Task: estimate the HSE06 result for an In_Sn center (site 2 of 2) in Sn₂AgAs₃ in Cc, monoclinic (1/12 substitution).
Answer: calculated ε(lowest unoccupied) − ε(highest occupied) 0.000 eV

Q: What does HSE06 give for VKRb₂OF₅ in I4mm, tetragonal?
A: The calculated ε(lowest unoccupied) − ε(highest occupied) is 4.165 eV and the maximum atom-resolved spin moment is 1.039 μB.

Task: estimate the HSE06 result for Si substituting for N in In4NP3 in Pmm2 (1 in 4).
Answer: calculated ε(lowest unoccupied) − ε(highest occupied) 0.000 eV

Task: estimate the HSE06 result for As substituting for O (5-fold site) in orthorhombic CaTiO3 in Pnma (1 in 24).
Answer: calculated ε(lowest unoccupied) − ε(highest occupied) 1.343 eV, total spin moment per cell 1 μB and maximum atom-resolved spin moment 0.394 μB

Q: What does DSH give for a neutral Vac_In center (site 3 of 4) in ordered In₀.₅Ga₀.₃₇₅Al₀.₁₂₅As in Pm, monoclinic (simulation box of 32 atoms) (remark: doubtful: the moment doesn't fit the electron count, so bands are partly filled on this k-mesh)?
A: The calculated ε(lowest unoccupied) − ε(highest occupied) is 0.000 eV, the total spin moment per cell is 2 μB and the maximum atom-resolved spin moment is 0.379 μB.

Task: estimate the HSE06 result for a Pb_Se center (site 2 of 2) in 2H ε-gallium selenide (1/16 substitution).
Answer: calculated ε(lowest unoccupied) − ε(highest occupied) 0.000 eV

Task: estimate the HSE06+D3(BJ) result for an As_Se center (next to 3 Hf) in PtHf₂S₄Se₂ in P3m1, trigonal (25% As-doped).
Answer: calculated ε(lowest unoccupied) − ε(highest occupied) 0.000 eV

Task: estimate the LDA result for a Ge_S center (site 3 of 3) in wurtzite-stannite CdCu₂SiS₄ (6.25% Ge-doped).
Answer: calculated ε(lowest unoccupied) − ε(highest occupied) 0.272 eV

Task: estimate the HSE06 result for a neutral F interstitial in TlFeF6 in R-3 (32-atom cell).
Answer: calculated ε(lowest unoccupied) − ε(highest occupied) 1.870 eV, total spin moment per cell 19 μB and maximum atom-resolved spin moment 4.355 μB

Task: estimate the HSEsol result for a neutral Vac_Sb center (next to 1 Ga and 3 In) in ordered In₀.₈Ga₀.₂As₀.₆Sb₀.₄ in Cm, monoclinic (simulation box of 30 atoms) (remark: doubtful: the moment doesn't fit the electron count, so bands are partly filled on this k-mesh).
Answer: calculated ε(lowest unoccupied) − ε(highest occupied) 0.000 eV, total spin moment per cell 0.500 μB and maximum atom-resolved spin moment 0.075 μB

Q: What does HSE06 give for ordered GeS₀.₁₂₅Se₀.₂₅Te₀.₆₂₅ in P1, triclinic?
A: The calculated ε(lowest unoccupied) − ε(highest occupied) is 0.694 eV.

Q: What does HSE06 give for In2Ga2AsSb3 in Amm2?
A: The calculated ε(lowest unoccupied) − ε(highest occupied) is 0.021 eV.